Computed values

B6P3AsSb2 (Cm), neutral As self-interstitial (As_{i}), 36-atom supercell by rev-vdW-DF2 => theoretical energy gap between occupied and unoccupied states 0.000 eV
wurtzite magnesium telluride, Li atom occupying a Mg lattice site (LiMg), Li doping level: 25% by DFT (PBEsol) => theoretical energy gap between occupied and unoccupied states 0.000 eV